Crystal & Symmetry & experimental value & Functional & ΔH$_f$ [eV per atom] \\
\hline
α-NaVO3 & C2/c & formation enthalpy = -1147.7 kJ/mol, or -2.379 eV/atom (298 K) & BLYP & -2.50 \\
calcium silicon nitride (CaSiN$_2$) & Pbca & - & SCAN & -1.45 \\